Compound & System & Theory & Remark & a_iso(⁷³Ge) [MHz] & b(⁷³Ge) (hyperfine tensor with A∥ = a + 2b) [MHz] \\
\hline
monoclinic zirconium dioxide & complex formed by Sr replacing Zr and Ge replacing Zr (Sr_Zr–Ge_Zr), charge -1, spin 1/2, about C1 symmetry, nucleus: Ge with 6 O at 1.85 to 2.05 Å, part of the defect, 2.92 Å from the atom with the most spin & HSE06 hybrid DFT & this charge is never the stable one; the isotropic part lacks core polarization & 7.16 & 0.21 \\